DFT results

crystal & case & functional & remark & result \\
\hline
MoF6 adsorbed on Si-terminated tetragonal MoSi2(112) precovered with 7.3 H per nm² & 1.24 nm² cell & rev-vdW-DF2 & the surface itself rearranges; the layer rearranges into a higher form than its reference, and a lower one may exist; a ligand has nearly left the adsorbed molecule & shortest F-Si distance (adsorbate F, surface Si) 1.69 Å; maximum Mo-F bond length within the adsorbate 2.38 Å \\
single-atom F adsorbate on the mixed Ni+Si termination of NiSi(111) & - & rev-vdW-DF2 & - & shortest F-Si distance (adsorbate F, surface Si) 1.62 Å \\
atomic F on the Cl-terminated Si(111) surface, with every outermost Si atom capped by one Cl & surface coverage 0.87 /nm² & r2SCAN+rVV10 & a bond of the surface opens & shortest adsorbate–surface F–Si distance 1.62 Å \\
atomic F adsorbed on bare Si0.5Ge0.5(100), with buckled dimers (p(2×2)) & coverage 0.82 per nm² & r2SCAN+rVV10 & one random arrangement of the alloy & shortest adsorbate–surface F–Si distance 1.61 Å \\
atomic F adsorbed on α-cristobalite SiO2(101) with 4.9 NH2 per nm² & surface coverage 0.61 /nm² & r2SCAN+rVV10 & the surface is metastable, as it has a lower form; at best metastable, as a reacted form is lower in r2SCAN+rVV10 & shortest adsorbate–surface F–Si distance 1.65 Å \\
atomic F adsorbed on Si-terminated ZrSi2(021) (axes c < a < b) & - & rev-vdW-DF2 & - & shortest F-Si distance (adsorbate F, surface Si) 1.73 Å; shortest F-Zr distance (adsorbate F, surface Zr) 2.37 Å \\
WF6 adsorbed on Si-terminated t-WSi2(112) & - & rev-vdW-DF2 & - & shortest F-Si distance (adsorbate F, surface Si) 1.73 Å; maximum W-F bond length within the adsorbate 2.27 Å \\
F(ads) on Mo(110) predosed with Si to 16.9 atoms per nm² & periodic surface cell of 1.12 square nanometres & rev-vdW-DF2 & - & shortest F-Si distance (adsorbate F, surface Si) 1.61 Å \\